4H-carborundum, Mg_Si-C_i complex, on the quasi-cubic site of Si, net spin 1 μB at charge -1 and 0 μB at charge -2 | DD-r²SCAN (remark: such values missed their lab check) | emission width at 0 K (hole capture at charge -2) 0.47 eV
diamond cubic elemental silicon in Fd-3m, no. 227, Sn_Si-Te_Si complex, net spin 1 μB at charge +1 and 0 μB at charge 0 | HSE06 (remark: depends on the cell's size; such values missed their lab check) | emission width at 0 K (electron capture at charge +1) 0.04 eV | emission width at 0 K (hole capture at charge 0) 0.05 eV
hafnium zirconate (HfZrO4) in Pc, no. 7, Fe_Hf center, net spin 4 μB at charge +2 and 5 μB at charge +1, in a metastable form at charge +1 | HSE06 (remark: the same atoms are lower as another defect; a lower electronic state was found; such values missed their lab check) | emission width at 0 K (electron capture at charge +2) 0.57 eV
monoclinic hafnium(IV) oxide, C_O-Si_Hf complex, on the O site with 4 Hf neighbours at a mean 2.20 Å, net spin 1 μB at charge +1 and 0 μB at charge 0 | r2SCAN (remark: it has rearranged away from the named sites; one charge is never the lowest (negative U); the host also self-traps holes; such values missed their lab check) | emission width at 0 K (hole capture at charge 0) 0.53 eV
zinc blende SiGe in F-43m, no. 216, C_Si-H_i complex, an ordered alloy, net spin 0 μB at charge +1 and 1 μB at charge 0 | r2SCAN (remark: the same atoms are lower as another defect; one charge would lose its carrier to a band; such values missed their lab check) | emission width at 0 K (electron capture at charge +1) 0.08 eV
α-Al2O3 in R-3c, N on O's site next to a vacancy of O, net spin 0 μB at charge +1 and 1 μB at charge 0 | HSE06 (remark: such values missed their lab check) | emission width at 0 K (electron capture at charge +1) 0.74 eV | emission width at 0 K (hole capture at charge 0) 0.73 eV
cubic BAs in F-43m, Ti on B's site, net spin 0 μB at charge +1 and 1 μB at charge 0, in a metastable form at charge +1 | HISS (remark: such values missed their lab check) | emission width at 0 K (electron capture at charge +1) 0.09 eV | emission width at 0 K (hole capture at charge 0) 0.09 eV
hafnon (hafnium(IV) silicate), Sb_Hf center, net spin 0 μB at charge -3 and 1 μB at charge -4 | HISS (remark: one charge is never the lowest (negative U); such values missed their lab check) | emission width at 0 K (hole capture at charge -4) 0.59 eV
hexagonal La2O3 in P-3m1, Cu on La's site, net spin 1 μB at charge -1 and 0 μB at charge -2 | DD-r²SCAN (remark: it has rearranged away from the named sites; one vibration describes it poorly; the host also self-traps holes; such values missed their lab check) | emission width at 0 K (hole capture at charge -2) 0.39 eV
wurtzite gallium mononitride, Li_Ga-F_i complex, net spin 1 μB at charge -2 and 0 μB at charge -3 | HISS (remark: the pair isn't bound at some charges; such values missed their lab check) | emission width at 0 K (hole capture at charge -3) 0.49 eV
bixbyite yttrium sesquioxide, Sn_Y center, on the Y site with 6 O neighbours at a mean 2.28 Å, net spin 1 μB at charge -2 and 0 μB at charge -3 | DD-r²SCAN (remark: one charge is never the lowest (negative U); the host also self-traps holes; such values missed their lab check) | emission width at 0 K (hole capture at charge -3) 0.48 eV
indium gallium zinc oxide (InGaZnO4) in P2/m, no. 10, Ga_Zn-v_In complex, with its cations ordered, on the In site with 6 O neighbours at a mean 2.19 Å, net spin 1 μB at charge +1 and 2 μB at charge 0, in a metastable form at charge +1 | DD-r²SCAN (remark: may be a broken-symmetry spin state; one charge is never the lowest (negative U); the same atoms are lower as another defect; such values missed their lab check) | emission width at 0 K (electron capture at charge +1) 0.51 eV
tetragonal strontium titanium trioxide, Hg_Ti center, net spin 1 μB at charge +1 and 0 μB at charge 0, in a metastable form at charge +1 | DD-r²SCAN (remark: one charge is never the lowest (negative U); depends on the cell's size; may include a distortion of the host itself; such values missed their lab check) | emission width at 0 K (electron capture at charge +1) 0.50 eV
monoclinic zirconium(IV) oxide, Pt_Zr center, net spin 0 μB at charge 0 and 1 μB at charge -1 | DD-r²SCAN (remark: one charge is never the lowest (negative U); the host also self-traps holes; such values missed their lab check) | emission width at 0 K (hole capture at charge -1) 0.64 eV
CuAu-I ordered InGaAs2 in P-4m2, no. 115, Ag_Ga center, net spin 1 μB at charge -1 and 0 μB at charge -2 | DD-r²SCAN (remark: such values missed their lab check) | emission width at 0 K (hole capture at charge -2) 0.08 eV
β-trisilicon tetranitride in P6_3/m, no. 176, Ge_Si-Ge_Si complex, net spin 1 μB at charge -1 and 0 μB at charge -2, in a metastable form at charge -1 | HSE06 (remark: it has rearranged away from the named sites; one charge is never the lowest (negative U); such values missed their lab check) | emission width at 0 K (electron capture at charge -1) 0.58 eV | emission width at 0 K (hole capture at charge -2) 0.50 eV
alpha-quartz silicon(IV) oxide in P3_221, no. 154, C_O-F_O complex, net spin 0 μB at charge +1 and 1 μB at charge 0 | DD-r²SCAN (remark: such values missed their lab check) | emission width at 0 K (electron capture at charge +1) 0.69 eV | emission width at 0 K (hole capture at charge 0) 0.64 eV
ZB gallium monoarsenide, As_Ga-v_Ga complex, net spin 2 μB at charge +1 and 1 μB at charge 0 | r2SCAN (remark: the same atoms are lower as another defect; the spin is unsure; depends on the cell's size; such values missed their lab check) | emission width at 0 K (electron capture at charge +1) 0.09 eV
zinc-blende CdTe in F-43m, F on Te's site, net spin 1 μB at charge 0 and 0 μB at charge -1 | HSE06 (remark: one charge is never the lowest (negative U); it has rearranged away from the named sites; such values missed their lab check) | emission width at 0 K (hole capture at charge -1) 0.15 eV
β-Ga2O3 in C2/m, K on Ga's site, on the Ga site with 6 O neighbours at a mean 2.00 Å, net spin 1 μB at charge -1 and 0 μB at charge -2 | DD-r²SCAN (remark: one charge is never the lowest (negative U); the host also self-traps holes; such values missed their lab check) | emission width at 0 K (hole capture at charge -2) 0.54 eV
cubic gallium monophosphide, Ta_Ga center, net spin 2 μB at charge 0 and 1 μB at charge -1 | HISS (remark: the spin is unsure; one charge would lose its carrier to a band; such values missed their lab check) | emission width at 0 K (hole capture at charge -1) 0.12 eV
argutite (germanium(IV) oxide), Cd_Ge center, net spin 2 μB at charge 0 and 1 μB at charge -1 | HISS (remark: such values missed their lab check) | emission width at 0 K (electron capture at charge 0) 0.58 eV
zinc-blende ZnSe in F-43m, vacancy of Zn, net spin 1 μB at charge +1 and 0 μB at charge 0 | r2SCAN (remark: the same atoms are lower as another defect; the spin is unsure; one charge would lose its carrier to a band; depends on the cell's size; such values missed their lab check) | emission width at 0 K (electron capture at charge +1) 0.12 eV
periclase (magnesium monoxide), Ga_Mg center, net spin 1 μB at charge 0 and 0 μB at charge -1 | HISS (remark: one charge is never the lowest (negative U); such values missed their lab check) | emission width at 0 K (hole capture at charge -1) 0.78 eV
wurtzite zinc monoxide, C_O center, net spin 3 μB at charge +1 and 2 μB at charge 0 | HISS (remark: one charge is never the lowest (negative U); such values missed their lab check) | emission width at 0 K (hole capture at charge 0) 0.40 eV
bixbyite diindium trioxide, Ag_In center, on the In site with 6 O neighbours at a mean 2.19 Å, net spin 1 μB at charge +1 and 0 μB at charge 0, in a metastable form at charge +1 | HSE06 (remark: such values missed their lab check) | emission width at 0 K (electron capture at charge +1) 0.46 eV
zinc blende indium monophosphide in F-43m, no. 216, Nb_In center, net spin 0 μB at charge +2 and 1 μB at charge +1 | DD-r²SCAN (remark: such values missed their lab check) | emission width at 0 K (electron capture at charge +2) 0.15 eV